Calculated properties

## ZrSe2 on Mo0.75W0.25S2
r²SCAN+rVV10 results
binding energy: 15.6 meV/Å²
spacing: 3.41 Å
interface dipole: 0.0289 eV

## Ni(001) bonded to Si-terminated La₂SiO₅(010)
r²SCAN+rVV10 with HSE06 band edges results
electron barrier: 2.34 eV

## HfN(100)/Gd₂Ti₂O₇(100) interface
r²SCAN+rVV10 results
remark: this method failed a lab check: work of separation
work of separation: 1.59 J/m²

## ScAlSi (space group Cmcm, No. 63)
r2SCAN results
volume: 17.2 Å³ per atom

## Ag(111) bonded to corundum-structured Al₂O₃(11−20)
r²SCAN+rVV10 results
remark: this method failed a lab check: a work of adhesion's change between two substrates
work of separation: 0.740 J/m²
work of adhesion (at most twice the metal's surface energy): 0.742 J/m²
contact angle: 114 degrees
lab value: Ag on Al2O3: work of adhesion = 0.435 J/m² (polycrystal, solid metal, sintered at 700 C in H2)

## P21/m HfTe3(001) on R-3m GaGeTe(0001)
r²SCAN+rVV10 with HSE06 band edges results
remark: this method failed a lab check: a barrier's change between two metals on one substrate
electron barrier: 1.02 eV
hole barrier: -0.214 eV

## GaAs/ZnSe heterojunction, (110) orientation, at the in-plane lattice constant of AlAs
HSE06 + spin-orbit coupling results
hole barrier from the first layer into the second: 0.955 eV
calculated first layer's gap: 1.27 eV
calculated second layer's gap: 2.30 eV
lab value: the interface of GaAs with ZnSe: valence band offset = 1 eV (GaAs's edge is the higher, approximate)

## TiC(100)/Cu₂HgSiS₄(010) interface
r²SCAN+rVV10 results
shortest distance across: 1.89 Å
interface dipole: -0.620 eV

## Na(110)/Tb(10-10) interface
r²SCAN+rVV10 results
work of separation: 0.920 J/m²
shortest distance across: 3.44 Å
contact potential: -0.491 eV

## TiN(100) on TiNiSn(110), coincidence cell 2
r²SCAN+rVV10 with HSE06 band edges results
remark: this method failed a lab check: a barrier's change between two metals on one substrate
electron barrier: 0.190 eV
hole barrier: 0.405 eV

## Ta₂CS₂ bilayer
r²SCAN+rVV10 results
normal stiffness: 79.7 GPa/nm
shear stiffness: 20.3 GPa/nm
gap between the layers' outermost nuclei: 3.06 Å

## VRh₃(100)/Bi₂Ru₂O₇(100) interface
r²SCAN+rVV10 results
work of separation: 2.56 J/m²
shortest distance across: 1.71 Å